Computed values

When the intermetallic SrPd2Al2(1 0 3) surface (#139) is calculated with r2SCAN, the E_surf is 0.89 J/m2.